Formula, Symmetry, Case, Theory, Remark, Result
RuMo4Ni, P3m1, pressure: 10 GPa, GGA-PBEsol, -, density of states within about 0.2 eV of the Fermi energy 0.929 states/eV per atom
Fe3Ir8, C2/m, +2.25% [001]/[010] shear strain, HSE, -, calculated bandgap energy 0.0 eV
Ti6PdIn, Pm-3, at 1.5 GPa, HISS, -, calculated bandgap energy 0.0 eV
Ti3GaN2, P6_3/mmc, -, r2SCAN+SOC, doubtful: it includes the strain energy of another functional's geometry, E_form -1.5 eV/atom
chlorine azide (N3Cl), Cmc2_1, -, HSE06+D3, -, calculated bandgap energy 3.9 eV
Sc4Pd3Au, Pm, -, AM05, -, density of states within about 0.2 eV of the Fermi energy 0.665 states/eV per atom
Hf2Nb3MoN6, Amm2, -, MS-B86bl, doubtful: it includes the strain energy of another functional's geometry, E_form -1.0 eV/atom
Co3Ge2S2, R-3m, +2.25% [0001]/[1-100] shear strain, AM05, -, magnetic moment per atom 0.0 μB/atom